Simulation summary

formula & system & theory & remark & result \\
\hline
N diffusion along the coincidence interface of Ru(0001) with N-terminated wurtzite AlN(000-1) & 4:3 coincidence cell, rotation angle 30°, AlN strained by 0.5% and 0.5% & RPBE & the same calculation in r2SCAN missed its lab check; an idealized interface & excess energy of N on a substitutional site over the most favorable N configuration there 0.00 eV; energy difference between interstitial N and the most stable state of N there 0.07 eV \\
the reaction SiH3Cl* → SiH3* + Cl* on Si-terminated Mo3Si(110) precovered with 8.9 Si per nm² & 1.35 nm² cell & harmonic transition-state theory on RPBE//rev-vdW-DF2 & the reactant is unbound in this method, so this means little & log10 k$_{fwd}$ (s⁻¹) at 200 °C 5.1; log10 k$_{fwd}$ (s⁻¹) at 300 °C 6.2; log10 k$_{fwd}$ (s⁻¹) at 400 °C 7.0 \\
Si-N bond-breaking reaction in wet etching of silicon nitride by aqueous F⁻ (cluster model Si(NH$_{2}$)$_{2}$(OH)-NHSiH$_{3}$) & 6 extra explicit H2O, [etchant] = 1 M, associative pathway & LC-ωPBE-D3(BJ)/SMD//B3LYP-D4 & this method missed its lab check; in ωB97M-V/SMD it lies below a neighboring minimum, so is no barrier from that side & Gibbs energy ΔG at 25 °C of transition state 3 (silicon–nitrogen bond cleavage accompanied by hydrogen transfer) referenced to infinitely separated reactants 39.2 kJ/mol \\
H$_{2}$ on Ru(10$\bar{1}$5) with 1.8 dmpd nm⁻² preadsorbed & 1.69 nm² cell, dmpd: 2,4-dimethylpentadienyl & rev-vdW-DF2 & an adsorbed state may be short-lived; it may split as it lands & shortest H–Ru bond length between adsorbate and surface 1.73 Å; r(H–H) within the adsorbate 0.96 Å \\